First-principles data

| formula | space group | case | functional | result |
|---|---|---|---|---|
| (SF6)(F2) | C2/c | (11-1) face | r2SCAN | surface formation energy 0.02 J m⁻² |
| CaH4P2O8 | P-1 | - | r2SCAN | K0 50 GPa |
| Heusler Pd2HfSn | Fm-3m | - | r2SCAN | E_form -0.71 eV per atom |
| Au2GeP3 | P2/c | (100) face, slab: large | RPBE | RPBE adsorption energy of H -0.25 eV; RPBE adsorption energy of Cl -0.15 eV; difference in energy of adsorption (H minus Cl) at the GGA-RPBE level -0.10 eV |